DFT results

## gas-phase dissociation Br2⁺ → Br⁺ + Br, parent molecule: bromine
ωB97M-V//ωB97X-D3(BJ) results
remark: not checked against measurements
energy change on dissociation at 0 K: 3.14 eV

## bare W(110), reaction HfCl4 → HfCl3* + Cl* at a full inhibitor layer of acetylacetone (enol) (bound by Hacac → C5H7O2* + ½ H2; 2.7 per nm²), 1.48 nm² cell, gas at 10 Pa
transition-state theory on rev-vdW-DF2//r2SCAN+rVV10 results
remark: not checked against measurements; from a constrained structure, not a true saddle; the top may be a constrained point on the way into the layer; with estimated vibrations
Arrhenius activation energy of the reaction from the adsorbed state at 250 °C: 0.72 eV
log10 of the first-order rate constant for reaction of the adsorbed species, in s⁻¹, at 250 °C: 4.9
log10 of the back-reaction rate constant in s⁻¹ at 250 °C: 8.9
log10 of forward reaction events per site per second at 250 °C, disregarding the reverse reaction: -5.5

## aqueous-phase conversion of [Ga(H2O)6]³⁺ to [Ga(C6H4O2)(H2O)4]⁺ by uptake of C6H4O2²⁻ and loss of 2 H2O, ligand, in any protonation state: catecholate
LC-ωPBE-D3(BJ)/SMD//B3LYP-D4 with no outer waters results
remark: the same calculation in ωB97M-V/SMD missed its lab check; the method's mean absolute error on like measurements is 8.8 log units
log10 of the association constant at 25 °C: 44.4

## Mo(PF3)6 on the Si-precovered (15.7 atoms nm⁻²), Si-terminated tetragonal MoSi2(112) surface, 1.65 nm² of surface per periodic cell
rev-vdW-DF2 results
remark: the surface itself rearranges; the layer rearranges into a lower form than its reference; the search may have missed a lower arrangement of the layer; the layer is metastable
length of the longest Mo-P bond within the adsorbed species: 2.38 Å
length of the longest F-P bond within the adsorbed species: 1.58 Å